DFT results

With r2SCAN+rVV10, we obtain for CH4 adsorbate on Si–CH3-functionalized α-cristobalite SiO2(101) (Si–CH3: 4.9 nm⁻²) (coverage 0.61 per nm², intact) a shortest nonbonded distance from adsorbate C to surface H of 2.75 Å and a largest change in C-H bond length on adsorption of 0.002 Å.
Calculations on 3-hexyne adsorbed on TiN(111), with a full layer of NH in the places of the next N (coverage 0.68 per nm², intact) with r2SCAN+rVV10 (remark: an idealized termination) yield a shortest nonbonded distance from adsorbate C to surface H of 2.50 Å.
With r2SCAN+rVV10, we obtain for pyridine adsorbed on Si(110), with one H on each top Si atom (coverage 0.80 per nm², intact) a shortest nonbonded distance from adsorbate C to surface H of 2.76 Å.